## InMe3 adsorbed on bare Co(0001), coverage 1.19 per nm², reacted: split into InCH3 (on Co) and 2 × CH3 (on Co), 2 In-C bonds opened
r²SCAN+rVV10 results
nonlocal correlation contribution to the adsorption energy (dispersion): -0.66 eV